Within r2SCAN shifted to the HSE06 gap, copper chromate (C2/c, #15) is found to have a refractive index at long wavelengths of 2.14, an electronic permittivity of 4.58, a refractive index at 589 nm of 2.26, a birefringence at long wavelengths of 0.238, a birefringence at 589 nm of 0.278 and a Abbe number of 12.